C24H38N4NiO4P2S4 (P-1) by r2SCAN+rVV10 -> occupation n_2p per C atom 2.8, barycentre of the filled part of the C 2p band referenced to the valence band edge E$_v$ -5.65 eV, occupation n_3p per P atom 1.4, barycentre of the filled part of the P 3p band referenced to the valence band edge E$_v$ -6.07 eV, occupation n_2p per O atom 4.6, barycentre of the filled part of the O 2p band referenced to the valence band edge E$_v$ -5.26 eV
Ca$_2$Pd$_7$ZnP$_3$ (No. 119) by DFT-r2SCAN -> occupation n_4d per Pd atom 9.3, occupied Pd 4d band center relative to the Fermi level -3.30 eV, occupation n_3d per Zn atom 10, occupied Zn 3d band center relative to the Fermi level -7.04 eV, occupation n_3p per P atom 3.9, occupied P 3p band center relative to the Fermi level -4.02 eV